[PBEsol on rescaled r2SCAN geometries] MoP [P6̄m2], suspended (101̄0)-oriented film, 0.84 nm in thickness,, asymmetric slab of 6 atomic layers, ordered O adlayer (9.7 atoms/nm²) on the P-terminated top surface (remark: not checked against measurements): adsorption energy per O atom (against ½ O2, negative if bound, without zero-point energy) = -2.09 eV
[RPBE on rescaled r2SCAN geometries] Cu [Fm3̄m], suspended (111)-oriented film, 3.1 nm in thickness,, slab of 15 atomic layers, ordered O adlayer (9 atoms/nm²) on the top surface (remark: not checked against measurements): adsorption energy per O atom (against ½ O2, negative if bound, without zero-point energy) = -0.75 eV